Simulation summary

Calculations on Co₃NiCu₂ (No. 12) with DFT-LDA yield a volume of 10.3 Å³/atom.
Calculations on Zn substituting for Al in ScAlO3 (R32) (1 in 8) with DFT (PBEsol) yield a net spin moment of the cell of 1 μB and a largest spin moment on one atom of 0.101 μB.
With PET-OMat-S (machine-learned potential), we obtain for a neutral niobium interstitial (Nbᵢ) in NbMoSe₄ (No. 187) (24-atom cell, from the pure elements) (remark: doubtful: it includes the strain energy of another functional's geometry) a defect formation energy of 1.24 eV.
With DFT (PBE), we obtain for the (112̄0) facet of MgHgZnTe₃ (No. 156) (6.7 Å film) an electron affinity of 3.34 eV.
Calculations on a (110) film of NiAl (about 14 Å thick) with DFT (PBEsol) yield a density of states within about 0.2 eV of the Fermi level of 0.496 states/eV per atom.
Experimentally, TiBr4 (Pa-3) has a formation enthalpy of -616.7 kJ/mol (298 K). With PBE+D3(BJ), we obtain for TiBr₄ (No. 15) an energy of formation of -1.40 eV/atom.
With HSE06@PBE, we obtain for Rb₂Mg₂SbBi (No. 99) a theoretical widest gap near the Fermi level of 1.318 eV and a theoretical gap between filled and empty levels of 1.318 eV.
Calculations on the (010) facet of Bi₃SbSeTe₅ (No. 8) (8.6 Å film) with PBE+D3 (remark: doubtful: it includes the strain energy of another functional's geometry) yield a surface energy of 0.48 J/m2.
With optB88-vdW, we obtain for an ultrathin sheet of Hf₂ZrS₆ (No. 148) (2 layers) a theoretical smallest direct gap of 1.645 eV.
Calculations on chlorine substituting for oxygen (Cl_O) (next to 2 Hf and 1 Sn) in HfSnO₄ (No. 65) (1 in 16) with DFT (PBE) yield a lattice constant a of 7.162 Å, a lattice constant b of 6.871 Å, a lattice constant c of 3.290 Å, a mean distance from the doped site to its 3 nearest neighbours of 2.529 Å and a change in volume per atom of 6.364 %.
With PBE+D3(BJ), we obtain for a sheet of BiSbSeTe2 (R3m) (2 layers) (remark: doubtful) an ionization energy of 4.58 eV.
With HSE06@PBE, we obtain for the (112̄0) facet of SrCdF₄ (No. 166) (7.9 Å film) an ionization energy of 8.37 eV.
With DFT (PBEsol), we obtain for tetragonal SrTiO₃ (remark: doubtful) a hole mass (harmonic mean over directions) of 1.522 m_e.
Experiment gives SrO (Fm-3m) an electron affinity of 1 eV. Calculations on the (001) facet of rock-salt SrO (12.8 Å film) with DFT (PBEsol) yield an electron affinity of 1.07 eV.
Calculations on Hf₂Sn₂Se₃S₅ (No. 8) with vdW-DF-cx (remark: doubtful: it includes the strain energy of another functional's geometry) yield an energy of mixing from HfSnS4 and HfSnSe4 in the P3m1 structure of -6.015 meV/atom.
In the lab, Si3N4 (amorphous) shows an electron affinity of 2.1 eV. With HSE06@PBE, we obtain for the (0001) facet of beta-Si₃N₄ (No. 176) (7.3 Å film) an electron affinity of 3.34 eV.
Calculations on CSiO₄ (No. 109) with r2SCAN meta-GGA yield a theoretical widest gap near the Fermi level of 5.864 eV and a theoretical gap between filled and empty levels of 5.864 eV.
Calculations on the (112̄0) facet of PdTeSe (No. 156) (3.9 Å film) with DFT (PBEsol) (remark: doubtful) yield a density of states within about 0.2 eV of the Fermi level of 0.340 states/eV per atom.
Calculations on a neutral aluminum antisite on the indium site (Al_In) in Sc₂In₂AlN₅ (No. 12) (30-atom cell) with HSE06 hybrid DFT yield a theoretical widest gap near the Fermi level of 2.698 eV and a theoretical gap between filled and empty levels of 2.698 eV.
With DFT (PBEsol), we obtain for the (110) facet of ordered RuGa₀.₅Al₀.₅ (No. 123) (4.2 Å film) a work function of 4.74 eV.
With DFT (PBEsol), we obtain for the (10-10) surface of NiAs-type SnCu (P63/mmc) (3.6 Å film) a mean distance to the nearest neighbour of 2.529 Å, a distance between the film's outermost nuclei of 1.832 Å and a shortest distance between two atoms of 2.484 Å.
With DFT (PBEsol), we obtain for the (010) facet of PdNiSi₂ (No. 31) (5.4 Å film) a mean distance to the nearest neighbour of 2.328 Å, a distance between the film's outermost nuclei of 4.236 Å and a shortest distance between two atoms of 2.266 Å.
With DFT-LDA, we obtain for the (110) facet of MgLiSn (No. 216) (6.7 Å film) a density of states within about 0.2 eV of the Fermi level of 0.635 states/eV per atom.
Calculations on the (100) facet of ordered Ge₀.₂Si₀.₈ (No. 12) (11.3 Å film, hydrogen-capped) with DFT-LDA yield an ionization energy of 4.92 eV.